Calculated properties

monoclinic La3Zn8In3 (#12), neutral La-on-In antisite defect (8-fold site), 28-atom cell by hybrid DFT (HSE06) => density of states within about 0.4 eV of the Fermi level 0.434 states/eV per atom
orthorhombic YTiCu2Pd4 (#25) by MS-PBEl => density of states within about 0.4 eV of the Fermi level 0.522 states/eV per atom
tetragonal Au2Ag3 (#139), Ni substitutional on Ag (next to 4 Ag and 8 Au), 1 in 15 by vdW-DF-cx => density of states within about 0.4 eV of the Fermi level 0.338 states/eV per atom
trigonal ZrTiNb2N4 (#156), O substitutional on N (next to 3 Nb and 3 Ti), 1 in 16 by vdW-DF3-opt1 => density of states within about 0.4 eV of the Fermi level 0.315 states/eV per atom
tetragonal La2Pt4GaAl3 (#115), neutral H interstitial defect, 40-atom cell by optB86b-vdW => density of states within about 0.4 eV of the Fermi level 0.667 states/eV per atom
CaYIr4 (F-43m), Sr substituting for Y, 1 in 4 by r²SCAN+SOC => density of states within about 0.4 eV of the Fermi level 0.773 states/eV per atom
orthorhombic BaZn2 (#74), La substitutional on Ba, 1 in 8 by DFT-PBEsol => density of states within about 0.4 eV of the Fermi level 0.676 states/eV per atom
tetragonal CaNi4Si6 (#121) by DFT-PBEsol => density of states within about 0.4 eV of the Fermi level 0.355 states/eV per atom
WGe2 (I4/mmm), Pb substituting for W, 20% Pb by DFT-PBEsol => density of states within about 0.4 eV of the Fermi level 0.380 states/eV per atom
hexagonal ZrP (P63/mmc) by DFT (r2SCAN) => density of states within about 0.4 eV of the Fermi level 0.311 states/eV per atom
cubic Nb6MnAl (#200) by DFT-PBEsol => density of states within about 0.4 eV of the Fermi level 0.768 states/eV per atom
MgCrFe2B4 (Pmmm), N substituting for B (3-fold site), 1 in 16 by DFT (LDA) => density of states within about 0.4 eV of the Fermi level 0.682 states/eV per atom, spin polarisation near the Fermi level -8.43 %, net spin moment of the cell 8.87 μB, largest spin moment on one atom 1.368 μB
T2-phase Ta5B2Ge, Al substitutional on B, 25% Al by MN12-L => density of states within about 0.4 eV of the Fermi level 0.361 states/eV per atom
monoclinic Ba4Ga2O (#11) by HSE03 => density of states within about 0.4 eV of the Fermi level 0.667 states/eV per atom
monoclinic CoPdAs6 (#12) by TASK (remark: doubtful) => density of states within about 0.4 eV of the Fermi level 0.352 states/eV per atom
monoclinic Pt5Ni3Si8 (#6), Ru substitutional on Ni (site 1 of 3), 1 in 6 by HSEsol => density of states within about 0.4 eV of the Fermi level 0.177 states/eV per atom